Simulation summary

1. Gd6Cu2ZnAg3 in I4mm: r2SCAN bulk modulus B 67 GPa
2. beta-Cr2N in P-31m: PBEsol bulk modulus B 316 GPa; vs experiment: bulk modulus = 275 GPa
3. Pt3AgRh4 in #10: PET-OMat-S (machine-learned potential) bulk modulus B 214 GPa
4. MgZrCoIn in #216: optB86b-vdW bulk modulus B 109 GPa